We ran r2SCAN on ThSiO4 in I41/amd and found that its static dielectric constant ε$_{0}$ is 13.